Simulation summary

Task: estimate the BEEF-vdW result for tetragonal Al12 Nb5 Ta1 Ti6 (I4mm) (remark: doubtful: it includes the strain energy of another functional's geometry).
Answer: ΔH_mix relative to TiNbAl₂ (P4/mmm) and TaTiAl₂ (P4/mmm) 0.514 meV per atom